r²SCAN+rVV10 gives BaRuAsO$_{6}$ (P312, #149) (remark: not the ground state) a heat of formation of -1.82 eV atom⁻¹.

r²SCAN+rVV10 gives CdAu$_{2}$F$_{8}$ (C2/m, #12) (using the MgAu$_{2}$F$_{8}$ cell parameters) a calculated bandgap of 2.15 eV.

LDA gives Fr$_{2}$RhF$_{5}$ (P4/mmm, #123) (remark: doubtful: it includes the strain energy of another functional's geometry) a heat of formation of -2.35 eV atom⁻¹.

WC gives Zr$_{4}$InAl (P$\bar{6}$m2, #187) a N(E) within ~0.2 eV of E$_{F}$ of 1.009 states/eV per atom.

GGA-PBEsol predicts that Rb2Li2ZrTe4 (C222) has a volume of 34.5 A^3/atom.

PET-OMAD-S (machine-learned potential) gives In3AlP2 (Ibam) a heat of formation of -0.02 eV atom⁻¹.

LDA predicts that BaSrAl$_{4}$O$_{8}$ (P$\bar{3}$1m, #162) has a heat of formation of -3.43 eV atom⁻¹.

MS-PBEl predicts that In$_{3}$AsS$_{3}$ (Cm, #8) has an average electron effective mass of 0.14 m0.